Ta-doped Σ5 (210)[001] symmetric tilt grain boundary in fcc Cu, on Cu sites, solute coverage 3.5 atoms/nm²; r2SCAN; nearest-neighbor Ta-Cu distance (shortest) 2.64 Å; q_Bader(Ta solute) 1.25 e; grain boundary expansion relative to the clean boundary, measured along the boundary normal 0.20 Å